Calculated properties

r²SCAN+rVV10 run on Au1 Ba4 Cu1 (P2/m) finished: density of states within about 0.4 eV of the Fermi level = 0.882 states/eV per atom
HSE03 run on Pd1 V4 (Fmmm) finished: density of states within about 0.4 eV of the Fermi level = 0.942 states/eV per atom
DFT (r2SCAN) run on Ti3In (Fmmm) (remark: doubtful: the average over energy may be far from the value at the Fermi level itself, and can even change the other way) finished: density of states within about 0.4 eV of the Fermi level = 1.013 states/eV per atom
r²SCAN+rVV10 run on Ta2VCN2 (Ama2) finished: density of states within about 0.4 eV of the Fermi level = 0.278 states/eV per atom
DFT-PBEsol run on Au1 Cu1 (Pmma) finished: density of states within about 0.4 eV of the Fermi level = 0.318 states/eV per atom, Drude plasma energy (mean over directions) = 8.430 eV, resistivity times mean free path, ρλ (mean over directions) = 7.847 10⁻¹⁶ Ω m²
DFT-PBEsol run on Ag1 Y3 (P4/mmm) finished: density of states within about 0.4 eV of the Fermi level = 1.363 states/eV per atom, highest zone-centre vibration of the computed cell = 150.8 cm⁻¹
DFT (r2SCAN) run on TaWGeSi3 (P4mm) finished: density of states within about 0.4 eV of the Fermi level = 0.219 states/eV per atom
TASK run on BaPtSbGe2 (Fmm2) finished: density of states within about 0.4 eV of the Fermi level = 0.237 states/eV per atom
DFT-PBEsol run on In3AlGa2P6 (C2/m) finished: density of states within about 0.4 eV of the Fermi level = 0.480 states/eV per atom, shear modulus (Hill average) = 30.00 GPa, Young's modulus (Hill average) = 81.16 GPa, highest zone-centre vibration of the computed cell = 286.2 cm⁻¹, Poisson's ratio (Hill average) = 0.353, longitudinal speed of sound in a polycrystal = 5.002 km/s
hybrid DFT (HSE06) run on 1T-CrSe2 finished: density of states within about 0.4 eV of the Fermi level = 0.380 states/eV per atom, spin polarisation near the Fermi level = 34.19 %, largest spin moment on one atom = 2.994 μB
DFT (LDA) run on Cu1 S1 (P63mc) finished: density of states within about 0.4 eV of the Fermi level = 0.724 states/eV per atom
N12 run on Cd1 In1 Sr1 (Imm2) finished: density of states within about 0.4 eV of the Fermi level = 0.473 states/eV per atom
DFT-PBEsol run on L12 CrPd3 (Pm-3m), under uniaxial strain of -1.5% in the [001] direction finished: density of states within about 0.4 eV of the Fermi level = 1.150 states/eV per atom, highest zone-centre vibration of the computed cell = 261.6 cm⁻¹, largest spin moment on one atom = 3.010 μB, energy relative to the unstrained cell = 1.238 meV/atom, uniaxial stress, positive in tension = -1.897 GPa
DFT-PBEsol run on Zr3Sc3Ru2Pd4 (I4/mmm), +0.8% biaxial strain in the (110) plane finished: density of states within about 0.4 eV of the Fermi level = 0.686 states/eV per atom, energy relative to the unstrained cell = 1.715 meV/atom, mean in-plane stress, positive in tension = 1.869 GPa
DFT-PBEsol run on Ag3 Bi6 Ni2 Pt1 (R-3), biaxially strained by -1% in the (0001) plane finished: density of states within about 0.4 eV of the Fermi level = 0.395 states/eV per atom, energy relative to the unstrained cell = 1.718 meV/atom, mean in-plane stress, positive in tension = -1.282 GPa
HSE03+SOC run on C6 Hf1 Ta2 V3 (P4mm) finished: density of states within about 0.4 eV of the Fermi level = 0.434 states/eV per atom